compound; symmetry; system; method; computed band-gap energy [eV]
magnesium zinc nitride MgZn₂N₂; P3̄m1; +2% equibiaxial strain in (0001); vdW-DF3-opt1; 0.28